{"compound": "AuAg3", "space_group": "Cmmm", "system": "-1.5% uniaxial strain along [001]", "method": "EAM (force field)", "E_strain [meV atom⁻¹]": 1.347, "uniaxial stress (tension positive) [GPa]": -1.769}
{"compound": "MgZnSSe", "space_group": "P3m1", "method": "DFT (PBEsol)", "static k value": 8.4}
{"compound": "Sc2Ge2Te5", "space_group": "P-3m1", "method": "GLLB-SC", "reciprocal of the direction-averaged inverse hole effective mass [m₀]": 0.467}
{"compound": "Os4HgPb", "space_group": "P-6m2", "method": "MACE-MPA-0 (machine-learned potential)", "lowest optical-branch frequency at the BZ center (negative for an imaginary mode) [cm-1]": -70.22}
{"compound": "W5S6Se4", "space_group": "Cm", "system": "(001) biaxial strain, ε = -2.4%", "method": "r2SCAN+D3(BJ)", "volume [Å^3/atom]": 18.4}
{"compound": "LiTi3S6", "space_group": "P-3m1", "method": "vdW-DF-cx", "remark": "doubtful: it includes the strain energy of another functional's geometry", "ΔE_f [eV/atom]": -1.60}
{"compound": "LiAu2", "space_group": "P-3m1", "system": "(0001) biaxial strain, ε = +3.6%", "method": "DFT (PBE)", "remark": "doubtful", "E_strain [meV atom⁻¹]": 28.82}
{"compound": "h-BN", "space_group": "P63/mmc", "system": "at 3 GPa", "method": "B3LYP", "calculated band gap [eV]": 4.97, "measured": "BN (hexagonal, P63/mmc) at ambient pressure: band gap 6.4 eV (approximate)"}